According to scalar-relativistic CCSD(T), a two-atom system of uncharged O and Ar in free space (lowest-lying state found, measured from the free-atom dissociation limit) (remark: not checked against measurements) has an interaction energy (1.4 Å apart) of 3.322 eV, an interaction energy (1.5 Å apart) of 2.453 eV, an interaction energy (1.6 Å apart) of 2.025 eV, an interaction energy (1.8 Å apart) of 1.817 eV, an interaction energy (2 Å apart) of 1.073 eV and an interaction energy (2.2 Å apart) of 0.496 eV. At the scalar-relativistic MP2 level, a two-atom system of uncharged Rb and Sr in free space (lowest-lying state found, measured from the free-atom dissociation limit) (remark: not checked against measurements) shows an interaction energy (0.3 Å apart) of 8922.3 eV, an interaction energy (0.35 Å apart) of 5992.4 eV, an interaction energy (0.4 Å apart) of 4166.6 eV, an interaction energy (0.5 Å apart) of 2238.4 eV, an interaction energy (0.6 Å apart) of 1203.2 eV and an interaction energy (0.7 Å apart) of 708.2 eV. At the scalar-relativistic ωB97M-V level, an isolated pair of neutral Mo and Xe atoms (lowest electronic state found, relative to the separate atoms) (remark: not checked against measurements) shows an interaction energy (1.4 Å apart) of 60.31 eV, an interaction energy (1.5 Å apart) of 40.95 eV, an interaction energy (1.6 Å apart) of 27.95 eV, an interaction energy (1.8 Å apart) of 13.12 eV, an interaction energy (2 Å apart) of 6.206 eV and an interaction energy (2.2 Å apart) of 3.056 eV. According to scalar-relativistic Hartree-Fock, an isolated neutral Hf–Hf atom pair (lowest-lying state found, measured from the free-atom dissociation limit) (remark: not checked against measurements; lacks spin-orbit coupling, which matters here) has an interaction energy (1.1 Å apart) of 160.8 eV, an interaction energy (1.2 Å apart) of 102.1 eV, an interaction energy (1.3 Å apart) of 66.09 eV, an interaction energy (1.4 Å apart) of 42.82 eV, an interaction energy (1.5 Å apart) of 27.70 eV and an interaction energy (1.6 Å apart) of 18.02 eV. At the scalar-relativistic ωB97M-V level, a two-atom system of uncharged K and Hf in free space (lowest-lying state found, measured from the free-atom dissociation limit) (remark: not checked against measurements; lacks spin-orbit coupling, which matters here) shows an interaction energy (1 Å apart) of 145.0 eV, an interaction energy (1.1 Å apart) of 95.92 eV, an interaction energy (1.2 Å apart) of 64.77 eV, an interaction energy (1.3 Å apart) of 44.55 eV, an interaction energy (1.4 Å apart) of 31.04 eV and an interaction energy (1.5 Å apart) of 21.61 eV. At the scalar-relativistic r2SCAN level, a two-atom system of uncharged B and Bi in free space (lowest-lying state found, measured from the free-atom dissociation limit) (remark: not checked against measurements) shows an interaction energy (0.2 Å apart) of 6618.2 eV, an interaction energy (0.25 Å apart) of 4133.2 eV, an interaction energy (0.3 Å apart) of 2729.2 eV, an interaction energy (0.35 Å apart) of 1860.4 eV, an interaction energy (0.4 Å apart) of 1311.5 eV and an interaction energy (0.45 Å apart) of 953.9 eV. According to scalar-relativistic r2SCAN, a two-atom system of uncharged Sc and Mo in free space (lowest-lying state found, measured from the free-atom dissociation limit) (remark: not checked against measurements) has an interaction energy (0.25 Å apart) of 9243.8 eV, an interaction energy (0.3 Å apart) of 6140.0 eV, an interaction energy (0.35 Å apart) of 4181.9 eV, an interaction energy (0.4 Å apart) of 2893.3 eV, an interaction energy (0.45 Å apart) of 2074.6 eV and an interaction energy (0.5 Å apart) of 1528.3 eV. According to scalar-relativistic Hartree-Fock, a two-atom system of uncharged N and Rb in free space (lowest-lying state found, measured from the free-atom dissociation limit) (remark: not checked against measurements) has an interaction energy (0.45 Å apart) of 768.7 eV, an interaction energy (0.5 Å apart) of 572.9 eV, an interaction energy (0.6 Å apart) of 338.3 eV, an interaction energy (0.7 Å apart) of 207.2 eV, an interaction energy (0.8 Å apart) of 126.2 eV and an interaction energy (0.9 Å apart) of 76.41 eV. At the scalar-relativistic r2SCAN level, a two-atom system of uncharged C and Ta in free space (lowest-lying state found, measured from the free-atom dissociation limit) (remark: not checked against measurements; lacks spin-orbit coupling, which matters here) shows an interaction energy (1.4 Å apart) of -1.352 eV and an interaction energy (1.5 Å apart) of -3.700 eV. At the scalar-relativistic LDA level, an isolated pair of neutral P and Tl atoms (lowest electronic state found, relative to the separate atoms) (remark: not checked against measurements) shows an interaction energy (0.25 Å apart) of 11200.6 eV, an interaction energy (0.3 Å apart) of 7184.2 eV, an interaction energy (0.35 Å apart) of 4846.2 eV, an interaction energy (0.4 Å apart) of 3377.9 eV, an interaction energy (0.45 Å apart) of 2404.0 eV and an interaction energy (0.5 Å apart) of 1747.5 eV. According to scalar-relativistic MP2, a two-atom system of uncharged Ni and Br in free space (lowest-lying state found, measured from the free-atom dissociation limit) (remark: not checked against measurements) has an interaction energy (0.9 Å apart) of 165.9 eV, an interaction energy (1 Å apart) of 97.79 eV, an interaction energy (1.1 Å apart) of 59.05 eV, an interaction energy (1.2 Å apart) of 35.63 eV, an interaction energy (1.3 Å apart) of 21.08 eV and an interaction energy (1.4 Å apart) of 11.80 eV. According to scalar-relativistic r2SCAN, a two-atom system of uncharged Si and Cs in free space (lowest-lying state found, measured from the free-atom dissociation limit) (remark: not checked against measurements) has an interaction energy (0.25 Å apart) of 8085.4 eV, an interaction energy (0.3 Å apart) of 5392.9 eV, an interaction energy (0.35 Å apart) of 3696.1 eV, an interaction energy (0.4 Å apart) of 2593.6 eV, an interaction energy (0.45 Å apart) of 1880.8 eV and an interaction energy (0.5 Å apart) of 1408.2 eV. According to scalar-relativistic MP2, an isolated pair of neutral H and I atoms (lowest electronic state found, relative to the separate atoms) (remark: not checked against measurements) has an interaction energy (0.25 Å apart) of 699.3 eV, an interaction energy (0.3 Å apart) of 470.0 eV, an interaction energy (0.35 Å apart) of 324.7 eV, an interaction energy (0.4 Å apart) of 230.8 eV, an interaction energy (0.45 Å apart) of 168.8 eV and an interaction energy (0.5 Å apart) of 126.5 eV. According to scalar-relativistic r2SCAN, a two-atom system of uncharged Br and Rh in free space (lowest-lying state found, measured from the free-atom dissociation limit) (remark: not checked against measurements) has an interaction energy (0.3 Å apart) of 9667.4 eV, an interaction energy (0.45 Å apart) of 3266.2 eV, an interaction energy (0.5 Å apart) of 2322.7 eV, an interaction energy (0.6 Å apart) of 1263.8 eV, an interaction energy (0.7 Å apart) of 748.4 eV and an interaction energy (0.8 Å apart) of 462.6 eV. According to scalar-relativistic PBE0, an isolated pair of neutral H and Co atoms (lowest electronic state found, relative to the separate atoms) (remark: not checked against measurements) has an interaction energy (0.25 Å apart) of 395.7 eV, an interaction energy (0.3 Å apart) of 257.2 eV, an interaction energy (0.35 Å apart) of 171.7 eV, an interaction energy (0.4 Å apart) of 117.5 eV, an interaction energy (0.45 Å apart) of 82.31 eV and an interaction energy (0.5 Å apart) of 58.81 eV. At the scalar-relativistic MP2 level, an isolated pair of neutral Y and Pd atoms (lowest electronic state found, relative to the separate atoms) (remark: not checked against measurements) shows an interaction energy (0.3 Å apart) of 10674.2 eV, an interaction energy (0.45 Å apart) of 3611.5 eV, an interaction energy (0.5 Å apart) of 2610.6 eV, an interaction energy (0.6 Å apart) of 1479.9 eV, an interaction energy (0.7 Å apart) of 887.3 eV and an interaction energy (0.8 Å apart) of 532.4 eV.